First-principles data

Q: What does MACE-MPA-0 (machine-learned potential) give for IrPtGe₂ [Pmn2₁] (remark: without LO-TO splitting)?
A: The highest-frequency Γ mode without LO–TO splitting is 243 cm⁻¹.

Task: estimate the r2SCAN result for NaYSeS [Cm].
Answer: calculated electronic band gap 2.5 eV